reactant complex of the gas-phase protolysis ScCp2Cl + HCl → ScCpCl2 + CpH, singlet | r2SCAN-D4//ωB97X-D3(BJ) (remark: not checked against measurements) | enthalpy relative to the separated reactants at 298 K: -46.8 kJ mol⁻¹
interstitial C atom close to the interface between SiO<sub>2</sub> and 4H-SiC(1-100), 2.4 Å into the 4H-SiC from interface 1, bonded to 1 C + 2 Si at charge +2, bonded to 1 C + 3 Si at charge -2 | r²SCAN (remark: one site in one model; shallow levels aren't counted; the defect moves or rebonds away from this site; its depth differs with its charge) | stable charge state at the VBM of 4H-SiC: 2 e | stable charge state for E<sub>F</sub> at the 4H-SiC conduction band minimum: -2 e
a single Ta adatom on Ir(100) | r2SCAN+rVV10 | d<sub>TS</sub>(ad–Ir), shortest, lowest-barrier hop: 2.30 angstrom | height h at the TS of the most favorable hop, above the top atom of the clean surface: 1.82 angstrom | q<sub>Bader</sub>(TS), lowest-barrier hop: 1.16 e | absolute Hirshfeld spin moment of the adatom at the saddle point of the easiest hop: 0.00 μB
the reaction CH3OH* → CH3O* + H* on Mo(321) precovered with 10.8 F per nm², 1.11 nm² cell | rev-vdW-DF2 | r(O···H) of the scissile bond in the transition structure: 1.29 angstrom | transition-state imaginary-mode wavenumber with immobile slab atoms, sign dropped: 1335 cm^-1 | net QTAIM charge on the adsorbate in the transition state: -0.32 e | zero-point vibrational energy correction to the forward reaction barrier: -0.22 eV
Cr(CO)<sub>3</sub>(N<sub>2</sub>)⁻ formation through loss of neutral CO in DEA to gaseous Cr(CO)<sub>4</sub>(N<sub>2</sub>) | ωB97M-V//ωB97X-D3(BJ) (remark: not checked against measurements; the double hybrid and the other functionals disagree) | reaction threshold energy from thermochemistry at 0 K: 0.16 eV
GaN, Sb<sub>Ga</sub> center, charge +1, 1 unpaired electron, no free-carrier scattering, 1e20 defects/cm³ | PBEsol (partly with r2SCAN force constants) + T-matrix and Boltzmann transport (remark: the same calculation in r2SCAN missed its lab check on dopants that give free carriers; the defect's scattering is probably a little low; leaves out scattering by the defect's spin or reorientation) | κ<sub>lat</sub> perpendicular to c at 300 K: 80.0 W m-1 K-1 | κ<sub>L</sub> ∥ c at 300 K: 78.3 W m-1 K-1
amorphous Ga<sub>2</sub>O<sub>3</sub> (a-Ga<sub>2</sub>O<sub>3</sub>), O atom (bonded to 3 Ga; 3.11 Å from the defect) at interstitial H (charge -1; as H on metal; nearest metals Ga at 1.5 Å, Ga at 2.4 Å, Ga at 3.1 Å, Ga at 3.2 Å and Ga at 3.3 Å) | r²SCAN (remark: such values missed their lab check; a learned potential made the glass; usually not the lowest form at this charge) | ¹⁷O quadrupole coupling constant (C_Q): 5.24 MHz | EFG tensor asymmetry: 0.28
indium zinc oxide (amorphous, 5 In per 1 Zn), O atom (bonded to 4 In at 2.10 to 2.35 Å), defect-free, quenched sample 6 | LAK on r2SCAN geometries (remark: such values missed their lab check; a learned potential made the glass) | ¹⁷O quadrupole coupling constant (C_Q): 1.49 MHz